Simulation summary

merenskyite (PdTe2), Sb_Pd, 1 in every 9 substituted by SevenNet-l3i5 (machine-learned potential) => substitutional energy 1.20 eV
WV2IrO8 (Imm2), neutral Va_O (site 2 of 4), calculated in a cell of 36 atoms by r²SCAN => mean outward NN displacement Δr around the defect -0.086 Å, maximum atomic displacement in the host lattice 0.393 Å
AgIn (P6/mmm) by r2SCAN+SOC => N(E) within ~0.4 eV of E_F 0.343 states/eV per atom
ordered PbSe0.25Te0.75 (Pm) by DD-RSH-CAM => theoretical max. energy gap near E_F 0.633 eV, theoretical energy gap between occupied and unoccupied states 0.633 eV
double perovskite La2FeCoO6 (11-20) surface (R-3), d_slab = 8.2 Å by r2SCAN+rVV10 (remark: doubtful: it includes the strain energy of another functional's geometry) => E_surf 1.49 J m-2
MgLaSn (I4/mmm), neutral O_i, calculated in a cell of 30 atoms by HSE (remark: doubtful: the average over energy may be far from the value at the Fermi level itself, and can even change the other way) => N(E) within ~0.4 eV of E_F 0.355 states/eV per atom
YScAgCu (110) surface (P4mm), d_slab = 7.2 Å by r²SCAN => theoretical E_gap 0.00 eV
Ca4ZrPd5, film, in (110) orientation,, slab thickness ca. 10 Å, Miller indices {110} referred to the underlying cubic lattice by HSE => theoretical E_gap 0.00 eV
ordered In0.75Al0.25As (P3m1), neutral As_Al, 32-atom supercell, referenced to the pure elements by r²SCAN => formation enthalpy 2.15 eV
Cu2O (P43212), (100) surface, 3.7 Å film by GGA-PBEsol (remark: doubtful: a label or description may not fit the structure that was computed) => work function 5.22 eV; vs expt.: Cu2O (Pn-3m): work function 4.9 eV (photoemission spectroscopy)
Zr4Ni7Ge6 (Im-3m), neutral Zr vacancy, 34-atom cell, from the pure elements by LDA (remark: doubtful: it includes the strain energy of another functional's geometry) => formation enthalpy 3.38 eV
Ba2V5O9 (P4/mmm), N substituting for O (site 4 of 4), 1 in 18 by r2SCAN+rVV10 => N(E) within ~0.4 eV of E_F 0.345 states/eV per atom
Ti6GaSi (P-6m2), As_Si, 1 in every 6 substituted by r²SCAN => N(E) within ~0.4 eV of E_F 0.875 states/eV per atom
ordered Ta0.1Nb0.9 (101) surface (P4/mmm), d_slab = 9.6 Å by r²SCAN => N(E) within ~0.2 eV of E_F 1.062 states/eV per atom
Hf3TaNb2C6 (C2/m) by r²SCAN => theoretical E_gap 0.00 eV
Ni3CN (Cmcm) by LDA => theoretical E_gap 0.00 eV
Bi3SeS3 (P2_1/m) by r²SCAN => lattice parameter a 9.097 Å, unit cell dimension b 3.882 Å, c-axis lattice parameter 11.42 Å
BiInS3 (Pnma) by HISS => electron band mass 0.41 m_0
MoCoP (Pnma), neutral Vac_Mo, calculated in a cell of 24 atoms by r²SCAN => N(E) within ~0.4 eV of E_F 0.675 states/eV per atom
Ca2MgTeS2 (Immm) by r²SCAN => directional harmonic mean hole mass ⟨1/m_h*⟩⁻¹ 0.440 m_0, median photon energy of the optical transitions 6.158 eV
Pt2PdGe (Fmmm), neutral Vac_Pt (13-fold site), 32-atom supercell, referenced to the pure elements by optB88-vdW (remark: doubtful: it includes the strain energy of another functional's geometry) => formation enthalpy 0.28 eV
Mg14YMn (P-6m2), neutral Y_Mg (next to 10 Mg, 1 Mn and 1 Y), calculated in a cell of 32 atoms by GGA-PBEsol => N(E) within ~0.4 eV of E_F 0.599 states/eV per atom, electron spin polarization in an energy window around E_F -13.68 %, M_tot per cell 7.808 μB, largest single-site spin moment (m_max) 3.942 μB
Cs5HF4 (110) surface (I4/m), d_slab = 6.7 Å by GGA-PBEsol => electron affinity χ 0.69 eV
SrRuRhP2 (100) surface (I-4m2), d_slab = 3.9 Å by r²SCAN => average nearest-neighbour interatomic distance 2.425 Å, slab thickness d between the centres of the outermost atoms 3.132 Å, separation of the closest pair of atoms 2.238 Å
ordered In0.5Ga0.5S0.5Se0.5 (100) surface (Pmn2_1), d_slab = 11.7 Å by LDA => electron affinity χ 4.74 eV
ScInCr2O8 (P-3m1) by vdW-DF-cx (remark: doubtful) => electron band mass 1.30 m_0
Sc2S3 (R-3c) by r2SCAN+rVV10 => V/N 21.0 Å³/atom
ordered Ba0.5Sr0.5AlNbO5 (C2) by SevenNet-0 (machine-learned potential) => bulk modulus B 111 GPa
Ge2Si5 (100) surface (C2/m), 15.7 Å layer with hydrogen surface passivation by r²SCAN => E_vac − E_VBM 4.74 eV
InAu2SbBi2 (R3m) by HSE => theoretical E_gap 0.00 eV
TaPtIn (F-43m) by PET-OMat-S (machine-learned potential) => bulk modulus B 156 GPa
Ge7Si5 (Pm), neutral Vac_Ge (site 5 of 7), Ge-rich case, periodic cell with 24 atoms by WC (remark: doubtful: it includes the strain energy of another functional's geometry) => formation enthalpy 2.56 eV